Calculated properties

The reaction [C4H10N]* + MoCl5 → Cl* + [C4H10N]MoCl4 at a full inhibitor layer of butylamine (bound by BuNH2 → C4H10N* + ½ H2; 6.1 per nm²) on clean W(110) surface (slab cell with a surface area of 1.48 nm²) was studied in rev-vdW-DF2//r²SCAN+rVV10 (remark: not checked against measurements; the top may be a constrained point on the way into the layer), where its transition-state energy relative to the separated reactants equals 0.67 eV.

Within rev-vdW-DF2//r²SCAN+rVV10, the reaction Ru(chd)(CO)3 → C9H7O3Ru* + H* (by C-H scission, on the surface's metal atoms; Ru(chd)(CO)3 = tricarbonyl(1,3-cyclohexadiene)ruthenium) at a full inhibitor layer of acetylacetone (enol) (bound by Hacac → C5H7O2* + ½ H2; 3.4 per nm²) on bare TiN(100) (1.78 nm² cell) (remark: not checked against measurements; from a constrained structure, not a true saddle) is found to have a transition-state energy relative to the separated reactants of 4.82 eV and a ΔE‡ shift of the TS level by the inhibitor (inhibited − uninhibited, best site on each) of 4.67 eV.

The reaction Si-O + H2O → Si-OH + H-O of one molecule with one Si-O bond in low-density amorphous SiO2 (averaged over 3 representative bonds) was studied in r²SCAN on r²SCAN+rVV10 geometries (remark: barely checked against measurements; the glass is a bond-switching model; probably about 0.2 eV too low, to judge by coupled cluster on molecules), where its barrier height ΔE‡ relative to the infinitely separated molecule and glass equals 1.46 eV and its barrier to reaction from the molecule's energetically most favourable state beside the bond equals 1.64 eV.

The reaction [C4H9S]* + MoO2Cl2 → Cl* + [C4H9S]MoO2Cl* at a full inhibitor layer of butanethiol (bound by BuSH → C4H9S* + ½ H2; 5.7 per nm²) on bare Ru(0001) (1.57 nm² cell) was studied in r²SCAN+rVV10 (remark: not checked against measurements; from a constrained structure, not a true saddle; the top may be a constrained point on the way into the layer), where its transition-state energy relative to the separated reactants equals 1.82 eV.

Within r²SCAN+rVV10, the reaction GeH4 → GeH3* + H* on amorphous Al2O3 with 7.2 OH per nm² (1.11 nm² cell) (remark: this method missed its lab check on barriers; one patch of a glass that a learned potential made; the slab has a lower form) is found to have a transition-state energy relative to the separated reactants of 0.99 eV.

Within optB88-vdW//r²SCAN+rVV10, the reaction N-H* + HfCl4 → N-HfCl3* + HCl at a full inhibitor layer of pivalic acid (bound by tBuCOOH + NH2* → C5H9O2* + NH3; 3.4 per nm²), less one molecule per cell, on a-Si3N4 with 4.3 NH2/nm² and 4.3 NH/nm² (slab cell with a surface area of 1.16 nm²) (remark: not checked against measurements; from a constrained structure, not a true saddle; its edge-sharing tetrahedra may be unusually reactive; one patch of a glass that a learned potential made; the slab has a lower form; the true top may be higher) is found to have a transition-state energy relative to the separated reactants of 0.51 eV, a reaction barrier from the adsorbed state of 1.86 eV and a ΔE‡ shift of the TS level by the inhibitor (inhibited − uninhibited, best site on each) of 1.74 eV.

Within r²SCAN+rVV10, the reaction O-H* + Hf(MeCp)2Me(OMe) → O-Hf(MeCp)2Me* + MeOH (Hf(MeCp)2Me(OMe) = methoxo(methyl)bis(methylcyclopentadienyl)hafnium) at a full inhibitor layer of trimethoxy(propyl)silane (bound by Si(nPr)(OMe)3 + H* → SiC5H13O2* + CH4O; 2.5 per nm²) on a-HfO2 (6.7 OH/nm²) (slab cell with a surface area of 1.19 nm²) (remark: not checked against measurements; a structure isn't fully relaxed; from a constrained structure, not a true saddle; one patch of a glass that a learned potential made) is found to have a transition-state energy relative to the separated reactants of 3.79 eV, a reaction barrier from the adsorbed state of 4.62 eV and a ΔE‡ shift of the TS level by the inhibitor (inhibited − uninhibited, best site on each) of 4.50 eV.

Within r²SCAN+rVV10, the reaction Ru(tmm)(CO)3 → Ru(tmm)(CO)2* + CO (Ru(tmm)(CO)3 = tricarbonyl(trimethylenemethane)ruthenium) at a full inhibitor layer of pyridine (bound by pyridine + H* → C5H6N*; 1.4 per nm²), less one molecule per cell, on amorphous TiO2 with 4.1 OH per nm² (1.46 nm² cell) (remark: not checked against measurements; an unconfirmed saddle; one patch of a glass that a learned potential made) is found to have a transition-state energy relative to the separated reactants of 1.08 eV, a reaction barrier from the adsorbed state of 1.77 eV and a ΔE‡ shift of the TS level by the inhibitor (inhibited − uninhibited, best site on each) of 0.10 eV.